Calculations on CCHCHCHCC_ads on molybdenum (321) with RPBE//rev-vdW-DF2 (remark: the same calculation in rev-vdW-DF2 missed its lab check) yield a formation energy (against CH4(g) and H2(g)) of 6.56 eV.

Calculations on Si(CH3)2(N(CH3)2) adsorbed on W(110) with optB88-vdW//rev-vdW-DF2 (remark: the same calculation in rev-vdW-DF2 missed its lab check) yield a formation energy (against CH4(g), NH3(g), SiH4(g) and H2(g)) of -0.19 eV.

With r2SCAN+rVV10//rev-vdW-DF2, we obtain for CHCHCH adsorbed on Si-terminated TaSi2(10-12) (remark: the same calculation in rev-vdW-DF2 missed its lab check) a formation energy (against CH4(g) and H2(g)) of 2.51 eV.

With RPBE//rev-vdW-DF2, we obtain for SiH2CH3 adsorbed on Si-terminated t-WSi2(112) (remark: the same calculation in rev-vdW-DF2 missed its lab check; some starts fell apart, so it may be short-lived) a formation energy (against CH4(g), SiH4(g) and H2(g)) of -0.20 eV.

Calculations on substitutional F on the O site in amorphous In-Zn-O (In:Zn = 1:5) (at an O site originally bonded to Zn at 1.98 Å, Zn at 2.01 Å, In at 2.16 Å, In at 2.23 Å, Fermi level at the conduction band minimum, against ½F2 and ½O2) with HSE06 (relaxed in HSE06) (remark: a learned potential made the glass; not checked against measurements; one site in one model) yield a formation energy (charge +1) of -1.01 eV.

Calculations on Cl occupying the oxygen site in amorphous 2:3:1 In-Ga-Zn oxide (at an O site originally bonded to Ga at 1.88 Å, Ga at 2.02 Å, Zn at 2.12 Å, In at 2.22 Å, Fermi level at the conduction band minimum, against ½Cl2 and ½O2) with DFT-HSE06 (remark: a learned potential made the glass; not checked against measurements; one site in one model) yield a formation energy (charge +1) of 2.66 eV and a formation energy (charge -1) of 3.81 eV.

With optB88-vdW//rev-vdW-DF2, we obtain for CH2CHCO adsorbed on Co(0001) (remark: the same calculation in rev-vdW-DF2 missed its lab check) a formation energy (against CH4(g), H2O(g) and H2(g)) of 3.14 eV.

Calculations on atomic C adsorbed on Ru(0001) precovered with 5.9 I per nm² (1.02 nm² cell) with RPBE//rev-vdW-DF2 (remark: the same calculation in rev-vdW-DF2 missed its lab check on clean surfaces) yield a formation energy (against CH4(g) and H2(g)) of 2.19 eV and a change in adsorption energy from the clean surface (positive if weaker) of 0.73 eV.